Cu3AsS4 in P-43m, Ga substituting for Cu, 1 in 12; PBEsol; density of states within about 0.4 eV of the Fermi energy 0.365 states/eV per atom
L12 Fe3Ge, Ru substituting for Ge, 1 in every 8 substituted; r²SCAN; density of states within about 0.4 eV of the Fermi energy 0.576 states/eV per atom; spin polarization around the Fermi energy -20.13 %; largest local spin magnetic moment μ_spin 2.752 Bohr magnetons
Ti2V2GeSi in No. 99, Ta substituting for vanadium, 1 in every 8 substituted; r2SCAN+SOC; density of states within about 0.4 eV of the Fermi energy 0.552 states/eV per atom
ScAgSn in No. 186, Cd substituting for Sn, 1 in every 12 substituted; HISS; density of states within about 0.4 eV of the Fermi energy 0.212 states/eV per atom
Y2Pd6PS7 in R3, far pair; r²SCAN; density of states within about 0.4 eV of the Fermi energy 0.236 states/eV per atom
Hf2AlN in No. 166, neutral Hf vacancy, simulation box of 28 atoms; PBEsol; density of states within about 0.4 eV of the Fermi energy 0.344 states/eV per atom
Pt3TeSe4S in Cm; r2SCAN+D3(BJ); density of states within about 0.4 eV of the Fermi energy 0.203 states/eV per atom; energy of mixing ΔE_mix (reference states: Pt3TeS5 and Pt3TeSe5, both in space group Cm) 3.017 meV atom⁻¹
SrLa2Bi9 in No. 123, neutral interstitial La, simulation box of 24 atoms; EV93 (remark: doubtful); density of states within about 0.4 eV of the Fermi energy 0.486 states/eV per atom
Cr2AlC MAX phase in P63/mmc; LDA; density of states within about 0.4 eV of the Fermi energy 0.869 states/eV per atom
Ti4NbN4 in I4/m; PBEsol; density of states within about 0.4 eV of the Fermi energy 0.445 states/eV per atom
Zr3AlC2 MAX phase in No. 194, Au substituting for Zr (6-fold site), 1 in every 24 substituted; PBEsol; density of states within about 0.4 eV of the Fermi energy 0.372 states/eV per atom
HfAlC2 in P4/mmm, Zn substituting for Al, 1 in 8; r²SCAN; density of states within about 0.4 eV of the Fermi energy 0.499 states/eV per atom
Cr2InSe4 in No. 141, Cd substituting for In, 1 in every 4 substituted; AM05; density of states within about 0.4 eV of the Fermi energy 0.324 states/eV per atom; spin polarization around the Fermi energy 36.18 %; total magnetic moment per cell 25.54 Bohr magnetons; largest local spin magnetic moment μ_spin 3.154 Bohr magnetons
La4Pd4Zn3Sn in No. 6; r²SCAN; density of states within about 0.4 eV of the Fermi energy 0.526 states/eV per atom; VRH shear modulus G 20.09 GPa; Hill-averaged Young's modulus 55.58 GPa; energy of mixing ΔE_mix (reference states: LaPdZn and LaPdSn, both in space group Pnma) 5.894 meV atom⁻¹; VRH Poisson's ratio 0.383; polycrystalline longitudinal elastic wave velocity vl 3.626 km s⁻¹
Ta4B7P in No. 191, far configuration; r²SCAN; density of states within about 0.4 eV of the Fermi energy 0.323 states/eV per atom
IrCu2Al9 in P4/mmm; PBEsol; density of states within about 0.4 eV of the Fermi energy 0.337 states/eV per atom
ZrCuSi in No. 62; PBEsol; density of states within about 0.4 eV of the Fermi energy 0.446 states/eV per atom
Ga5Al3N6As2 in No. 156; HSE12s; density of states within about 0.4 eV of the Fermi energy 0.081 states/eV per atom
Ni3InSnSe2 in R-3m, neutral Sn vacancy, 28-atom cell; r²SCAN; density of states within about 0.4 eV of the Fermi energy 0.513 states/eV per atom
IrO2 in P42/mnm, Se substituting for Ir, 6.25% Se; BEEF-vdW; density of states within about 0.4 eV of the Fermi energy 0.513 states/eV per atom
ordered Hf1.5Zr0.5O in No. 12; PBEsol; density of states within about 0.4 eV of the Fermi energy 0.407 states/eV per atom; VRH shear modulus G 113.2 GPa; Hill-averaged Young's modulus 280.7 GPa; max. Γ phonon freq. (computed cell) 453.1 cm-1; energy of mixing ΔE_mix (reference states: Zr2O and Hf2O, both in space group Pnnm) 0.776 meV atom⁻¹; VRH Poisson's ratio 0.239
Hf3Ta2NbC6 in No. 2; HSE06; density of states within about 0.4 eV of the Fermi energy 0.227 states/eV per atom
La8CoCu2 in No. 12, Ni substituting for Cu, 1 in every 6 substituted; PBEsol; density of states within about 0.4 eV of the Fermi energy 1.182 states/eV per atom
B20 PdAl, Cd substituting for Al, 1 in every 16 substituted; r²SCAN; density of states within about 0.4 eV of the Fermi energy 0.292 states/eV per atom